Calculated properties

| compound | space group | case | method | remark | result |
|---|---|---|---|---|---|
| hexagonal TaB$_2$ (tantalum diboride) | P6/mmm, no. 191 | Mg replacing Ta | r2SCAN meta-GGA | - | Bader charge on Mg 1.70 e; μ(Mg) 0 Bohr magnetons; relaxation volume ΔV$_{rel}$ -0.4 Å^3; minimum Mg-B distance 2.42 Å; minimum Mg-Ta distance 3.09 Å |
| excess Mg atom in non-crystalline SrTiO$_3$ | - | charge +2, mean over cells' lowest sites | r2SCAN meta-GGA | a learned potential made the glass | Bader charge of Mg 1.73 e; M$_{tot}$ 0.0 Bohr magnetons |
| excess Mg atom in non-crystalline ZrB$_2$ | - | relaxed from the largest voids, mean over sites | r2SCAN meta-GGA | a learned potential made the glass | Bader charge of Mg at the saddle point of the lowest-barrier hop 1.47 e; atoms-in-molecules (AIM) volume of Mg at the saddle of the easiest diffusion jump 5.9 Å^3; m_Mg at the transition state (TS) of the lowest-barrier hop 0 Bohr magnetons; first-neighbor distance of Mg at the saddle of the hop with the lowest activation energy 2.16 Å |